DFT results

Q: What does r2SCAN+rVV10 give for the reaction O-H* + HfCl4 → O-HfCl3* + HCl at a full inhibitor layer of HCOOH (bound by HCOOH + OH* → CHO2* + H2O; 4.1 per nm²), less one molecule per cell, on amorphous SiO2 with 4.1 OH per nm² (1.45 nm² cell) (remark: one patch of a glass that a learned potential made; the slab has a lower form)?
A: The Bader charge on the reacting O atom in the transition state is -1.50 e, the Bader charge on the reacting H atom in the transition state is 0.48 e, the Bader charge on the reacting Hf atom in the transition state is 2.55 e and the Bader charge on the reacting Cl atom in the transition state is -0.49 e.